First-principles data

compound	symmetry	functional	orbital-resolved DOS at EF for Y 4d (eV⁻¹ per Y atom)	orbital-resolved DOS at EF for Ni 3d (eV⁻¹ per Ni atom)	orbital-resolved DOS at EF for Fe 3d (eV⁻¹ per Fe atom)	orbital-resolved DOS at EF for O 2p (eV⁻¹ per O atom)
Y2NiFeO6	P21/c	r2SCAN+U	0.013	0.18	0.15	0.14